According to DFT-r2SCAN, an osmium-on-zirconium substitution in monoclinic ZrO2 in P2_1/c, #14 (q = -2) has a Bader charge of one O atom 2.9 Å from the defect center of -1.30 e, a 2-atom average of the Zr net atomic charge (Bader) at 3.3 Å from the defect center of 2.64 e, a Bader charge of one O atom 3.4 Å from the defect center of -1.31 e, a Bader charge of one Zr atom 3.5 Å from the defect center of 2.65 e, a Bader charge of one Zr atom 3.6 Å from the defect center of 2.66 e and a Bader charge of one Zr atom 3.7 Å from the defect center of 2.64 e.